Calculated properties

1. Al(C2H5)3F(ads) → Al(C2H5)2F(ads) + C2H5(ads) on Al3Ta(110) with Al termination: harmonic transition-state theory on rev-vdW-DF2 (remark: this method missed its lab check on barriers) log10 of the forward rate constant in s⁻¹ at 200 °C 7.3, log10 of the forward rate constant in s⁻¹ at 300 °C 8.4, log10 of the forward rate constant in s⁻¹ at 400 °C 9.1, log10(k_rev/s⁻¹) at 300 °C, per site at unit coverages 4.9
2. Hf0.75Zr0.25O2 in the polar orthorhombic phase (space group Pca2_1, No. 29) with uncompensated V_O on 6.25% of O sites, fully relaxed, single Hf24Zr8O60 SQS: r2SCAN+rVV10 volumetric mass density 9.383 g/cc, effective polar phonon frequency 316 cm^-1
3. polar Pca2₁ phase of HfO2 with 12.5 cat.% Dy and compensating vacancies on 3.12% of O sites, fully relaxed at zero stress, one Hf28Dy4O62 special quasirandom structure, uniform switching path that exchanges the polar and spacer layers: HSE06 on r2SCAN+rVV10 geometries (remark: not checked against measurements) switching barrier Eb 46.7 meV per formula unit
4. amorphous In-Ga-O with In:Ga = 1:5, Ga atom (neighbours O at 1.82, 1.84 and 1.86 Å; nearest metal Ga at 3.00 Å; 1.66 Å from the defect) with the most spin in its sphere at an O vacancy (charge +1; the missing O was bonded to 1 In and 2 Ga; nearest metals Ga at 1.7 Å, In at 1.9 Å, Ga at 2.3 Å, Ga at 3.2 Å and Ga at 3.4 Å): HSE06 on r2SCAN geometries (remark: a learned potential made the glass; this form is never the stable one in HSE06) s-projected atomic spin population (PAW sphere) 0.076 electrons, p spin population ρp inside the atom's PAW sphere 0.095 electrons, net spin of d character in the atom's projector augmented-wave sphere 0.017 electrons
5. In_3 on low-temperature (α) cristobalite SiO2(101), 4.9 F·nm⁻², no chemical reaction with the support: DFT (PBEsol) (remark: the same calculation in r2SCAN+rVV10 missed its lab check; rests on an intact structure that is metastable against reacting with the surface; the flat form isn't level) energy of the heaped or upright form less the flat-lying form -0.01 eV
6. half-Heusler LiInSn in F-43m: RPBE + Boltzmann transport with electron-phonon scattering (remark: the same calculation in r2SCAN missed its lab check on Hall coefficients for a constant mean free path) ordinary RH (295 K, B → 0) -58.6 ×10⁻¹⁰ m³/C, lattice-scattering-limited Hall mobility at 295 K 290 cm² V⁻¹ s⁻¹
7. the gas-phase dissociation InMe2(iBu)⁺ → InMe2 + iBu⁺ (rearranged): ωB97M-V//ωB97X-D3(BJ) (remark: not checked against measurements) dissociation energy at 0 K 1.39 eV
8. gas-phase reaction NH3 + Si(OH)3(Si(OH)3) → SiH(OH)3 + Si(OH)3(NH2), second reactant: a molecular model of an oxygen vacancy, which is an Si-Si bond; surface modeled: silica: ωB97X-D3(BJ) interatomic distance R(H-Si) of the newly created bond in the first product 1.48 angstrom, BO_Mayer(H–Si) of the new bond in product 1 0.96, r(Si–N) for the bond formed in the second product 1.70 angstrom, Mayer's bond order for the new silicon-nitrogen bond in the second-listed product 1.23, Si Hirshfeld charge (product 2) 0.54 e
9. (2×1)-reconstructed Si(100) carrying one H on every dimer atom, etch step H2O2(g) → H2O (near the surface, with no covalent bond to it) + O (on its neighbour Si and a further Si), with the surface's Si-Si parted (the first reaction of H2O2 near the Ge-Si back bond of (*Si)2(*SiH)GeH; Ge in place of the reacting Si atom), 1.18 nm² slab cell: rev-vdW-DF2//r2SCAN+rVV10 (remark: not checked against measurements) adsorption energy before reaction (negative if bound) -0.26 eV, ΔE from the separated reactants to the product -4.65 eV
10. one Sb atom on free-standing pristine monolayer 1T-PtSe2: rev-vdW-DF2 on r2SCAN+rVV10 geometries (remark: the same calculation in r2SCAN+rVV10 missed its lab check; may not be converged) transition-state energy for penetration relative to the free atom 0.65 eV
11. MoP in P-6m2, unsupported 1.13-nm-thick nanosheet with (11-20) faces, made, thickness of 7 atomic planes: DFT (r2SCAN) (remark: this method missed its lab check on elements' work functions; magnetic here, unlike the bulk, perhaps spuriously) Φ 4.48 eV
12. wurtzite GaN in P63mc, interstitial Ir, net spin 0 μB at charge +1 and 1 μB at charge 0: HISS (remark: a lower electronic state was found; such values missed their lab check) Eem for electron capture at q = +1 (vertical, if radiative) 0.50 eV, vertical absorption energy for exciting an electron from the defect at charge 0 to the conduction band 2.93 eV, classical (Franck-Condon) emission energy for radiative hole capture at charge 0 1.12 eV, vertical optical transition energy for hole ionization at q = +1 3.55 eV
13. amorphous phase of In-Ga-Zn-O with 4:1:1 cation stoichiometry, O atom (bonded to 4 In; 2.90 Å from the defect) at an O vacancy holding two H (charge +2; as one H on metal and a hydroxyl; the missing O was bonded to 3 In and 1 Zn; nearest metals Zn at 1.9 Å, In at 2.1 Å, In at 2.2 Å, In at 2.4 Å and In at 3.6 Å): HSE06 on r2SCAN geometries (remark: such values missed their lab check; a learned potential made the glass) C_Q(¹⁷O) 1.45 MHz
14. Ca/Ta co-substituted wurtzite GaN with cation-site fractions of 25% Ca and 12.5% Ta, fully relaxed, single Ga30Ca12Ta6N48 SQS, single domain: DFT (LDA) (remark: the same calculation in r2SCAN+rVV10 missed its lab check; functionals disagree widely) piezoelectric coefficient d33 8.9 pm/V, effective piezoelectric coefficient d33,f of a clamped film along c 3.59 pm/V
15. NiAl in Pm-3m, γ-line for a rigid shift of 1/2[1-11] on the (110) plane, in-plane biaxial strain of +2% (positive = tensile): DFT (r2SCAN) (remark: not checked against measurements; the energy rises all the way to the end) unstable stacking fault energy γ_usf with in-plane relaxation also allowed 815 mJ/m², u_max/u_slip on the γ-line, relaxed both normal to the plane and sideways 1
16. isolated neutral Se–Sr atom pair, energy: CM frame, scattering: classical, potential: repulsive part, state: lowest found: scalar-relativistic r2SCAN (remark: not checked against measurements) cross section for momentum transfer at an energy of 100 eV 4.74 Å², cross section for momentum transfer at an energy of 300 eV 2.84 Å², cross section for momentum transfer at an energy of 1000 eV 1.49 Å², cross section for momentum transfer at an energy of 3000 eV 0.784 Å²
17. CCHCHCCHCO(ads) on Ir(111): r2SCAN+rVV10//rev-vdW-DF2 (remark: the same calculation in rev-vdW-DF2 missed its lab check) formation energy w.r.t. CH4(g) + H2O(g) + H2(g) 6.76 eV
18. reaction H2O2 + GeH(GeH3)2(SiH3) → H2O + Ge(OH)(GeH3)2(SiH3) in aqueous solution, 1 M undissociated species in pure water, implicit solvent only: PBE0-D3(BJ)/SMD//B3LYP-D4 (remark: checked against only a few measurements) ΔG of reaction (25 °C) -341.3 kJ/mol
19. the aqueous cleavage of the B-O bond of B(OH)2-OPO(OH)2 (a cluster model of borophosphosilicate glass) by HF with H3O⁺, 3 further explicit waters, etchant at 1 mol/L, its parts already together, associative path: ωB97M-V/SMD//B3LYP-D4 (remark: this method missed its lab check) electronic part (gas phase) of the Gibbs activation barrier at 25 °C -34.9 kJ/mol, ΔΔG‡_solv (continuum model, 25 °C) -7.7 kJ/mol, zero-point energy contribution to the Gibbs free energy of activation at 25 °C 16.4 kJ/mol, thermal enthalpy component of the free energy barrier at 25 °C -2.0 kJ/mol, -TΔS term in the Gibbs free energy barrier at 25 °C 59.8 kJ/mol
20. cristobalite-like GeSe2 in I-42d, P(Se): hybrid DFT (HSE06) (remark: the host's gap may be too narrow; not checked against measurements) transition level ε(+1/0) measured from the VBM 0.58 eV, donor ionization energy (+1/0) 1.89 eV, acceptor ionization energy (0/-1) 1.17 eV, transition level ε(0/-1) measured down from the CBM 1.31 eV
21. a 3-atom Pt cluster on bare TiN(111), ending in Ti, lowest flat-lying form: DFT (PBEsol) (remark: includes a change of the slab's own moment; the slab's magnetism may be an artefact) minimum Pt-Pt interatomic distance in the cluster 2.82 angstrom, d_min to surface Ti 2.44 angstrom, cluster charge by Bader (QTAIM) partitioning -2.98 e, net spin magnetization of the cluster by Hirshfeld partitioning 0.0 Bohr magnetons, adhesion energy from a single-point free-cluster reference at the supported geometry (positive if bound) 17.28 eV
22. ZrO2 in non-crystalline form, reaction Zr-O + H2 → Zr-H + H-O of one molecule with one Zr-O bond, at one 2.16 Å bond selected for low product energy, attacked Zr coordinated by 6 O, leaving O by 3 Zr, Zr–O–Zr angles of 101° and 102° to the breaking bond: r2SCAN+rVV10 (remark: barely checked against measurements; a learned potential made the glass; other bonds change too; probably about 0.2 eV too low, to judge by coupled cluster on molecules; the search is unsure in glasses with a metal; the attacked bond doesn't fully break; includes a lasting rearrangement of the glass) reaction barrier measured from the free molecule and the empty glass 1.19 eV
23. amorphous phase of In-Ga-Zn-O with 1:1:2 cation stoichiometry, O atom (neighbours Ga at 1.86 Å (which has 4 O), Zn at 1.93 Å (4 O), Zn at 1.98 Å (4 O), Zn at 2.27 Å (4 O); 2.73 Å from the defect) at an O vacancy (charge 0; the missing O was bonded to 1 Ga and 2 Zn; nearest metals Ga at 1.5 Å, Zn at 1.6 Å, Zn at 1.7 Å, Zn at 3.2 Å and Ga at 3.3 Å): LAK with a full core hole on r2SCAN geometries (remark: such values missed their lab check; a learned potential made the glass) O K-edge XAS onset shift vs. the same atom in the defect-free structure 0.11 eV, O K-edge XAS spectral centroid relative to that of the same atom in the absence of the defect -0.08 eV
24. thermal ALD of PtSi on Si-terminated PtSi(011) (axes b < a < c) from Pt(CH3)3Cp, then SiH4, then H2, doses: 10 Pa for 2 s then 100 Pa for 10 s then 100 Pa for 10 s, with 5 s purges: a mean-field microkinetic model on optB88-vdW//rev-vdW-DF2 (worse than guessing on published processes) (remark: this model missed its lab check; the model has no sink for the precursor's carbon, so any that stays limits growth; saturation is unsure, as dense layers rebuild the surface; self-limited growth, with solid SiC favoured) net per-cycle Pt growth at 400 °C 0.57 atoms/nm², net per-cycle Si growth at 400 °C 0.57 atoms/nm²